We ran r2SCAN+rVV10 on LaPaN2Se [#107] and found that its formation energy is -2.1 eV/atom.
We ran r2SCAN on pyrite copper ditelluride and found that its formation energy is 0.0 eV/atom.